Computed values

compound & symmetry & case & functional & remark & result \\
\hline
Mg$_{3}$S$_{2}$Se & Immm & - & DFT (r2SCAN) & without LO-TO splitting & highest phonon wavenumber at q = 0 (without LO–TO splitting) 281 cm⁻¹ \\
β-tellurium(VI) oxide & - & +1% uniaxial strain along [0001] & DFT (r2SCAN) & - & strain energy per atom 0.788 meV atom⁻¹; applied uniaxial stress (σ > 0 for tension) 2.212 GPa \\
NbIrCo & P6$_{3}$/mmc & at 4 GPa & DFT (r2SCAN) & without LO-TO splitting & highest phonon wavenumber at q = 0 (without LO–TO splitting) 255 cm⁻¹ \\
Na$_{3}$In$_{2}$GaO$_{6}$ & P$\bar{3}$1m & -1% uniaxial strain along [0001] & evGW0@r²SCAN & - & calculated energy gap 4.31 eV \\
Ba$_{4}$TeSe$_{3}$ & R$\bar{3}$m & - & optB88-vdW & - & E$_{f}$ -2.11 eV atom⁻¹ \\
Bi$_{4}$Sb$_{2}$S$_{3}$ & P$\bar{3}$m1 & - & DFT (LDA) & - & lowest ω$_{opt}$(Γ) (< 0 if imaginary) 20.94 cm⁻¹ \\
Ag$_{2}$HgSnS$_{2}$Se$_{2}$ & Fmm2 & +2.4% biaxial strain in the (001) plane, other dimensions held & rVV10 & - & calculated energy gap 0.00 eV \\
Ca$_{2}$Bi$_{3}$ & Immm & - & PET-OMat-S (machine-learned potential) & - & E$_{f}$ -0.60 eV atom⁻¹ \\